Calculated properties

At the r²SCAN on HSE06 geometries level, substitutional nickel on the tin site (Ni_Sn) in cassiterite (tin dioxide) (charge -2, S = 1, approximately D2h symmetry) shows a total spin population on the Ni atoms of 1.71 electrons, a total spin population on the O atoms of 0.27 electrons and a total spin population on the Sn atoms of 0.02 electrons.